Crystal	Symmetry	Functional	Formation energy per atom [eV/atom]	expt.
Cu15Sb4BTe20	I-4	r2SCAN	-0.05	-
LaNd2TaO7	Cmcm	HSE06	-3.45	-
InVI3	Cmcm	r²SCAN+rVV10	-0.68	-
KAcMnWO6	R3	r2SCAN	-2.68	-
BaAgPO4	P21/c	r2SCAN	-2.40	-
CsTaW6S14	P-6	r²SCAN+rVV10	-1.02	-
BaCN2 (barium cyanamide)	R3c	r2SCAN	-0.89	BaCN2 (phase not stated): formation enthalpy -63.6 kcal/mol (298 K)
Mg3Ga4Al2Te12	C2	r2SCAN	-0.64	-
Ta4H3	I-43d	r²SCAN+rVV10	-0.21	-
cubic rubidium tantalate	-	HSE06	-2.63	-
BaTb2Rh3Ir3	P-3m1	r2SCAN	-0.63	-
YMgPd2	Fm-3m	r2SCAN	-0.79	-